Formula  Space group  Case  Method  Remark  Result
H-covered 4H-SiC(11-20)  -  neutral O atom on C's site, 1.07 nm² cell  r2SCAN+rVV10  includes a rearrangement of the surface; charges from the smooth valence density  Bader charge of the O atom (in the top atomic layer) -1.46 e; Bader charge of the O atom (in the second atomic layer) -1.67 e; Bader charge of the O atom (in the fourth atomic layer) -1.71 e
vacancy of Mo beside O on Se's site in free-standing monolayer 2H-MoSe2  -  -  HSE  such sites, shapes and spins missed their lab check  Bader partial charge on the O atom, cell charge -1 -1.01 e; O–Mo bond length to the nearest neighbor (q = -2) 1.92 angstrom; Bader partial charge on the O atom, cell charge -2 -1.00 e
Bi₃SbTe₆  R-3m  interstitial O (Oᵢ), an ordered alloy  r2SCAN+rVV10  -  oxygen Bader net charge at a total defect charge of 0 -1.23 e; oxygen Bader net charge at a total defect charge of -2 -1.25 e